Calculated properties

According to DFT-HSE06, CuGeAsS in #160 has a highest vibration at Γ, without the longitudinal shift, in HSE06 of 406 cm⁻¹, a strength of the strongest infrared line in HSE06 of 260 km/mol per formula unit, a strength per volume of all the infrared lines in HSE06 of 7.54 km/mol per Å³ and a share of the strongest infrared line in the strength of all, in HSE06 of 42 %.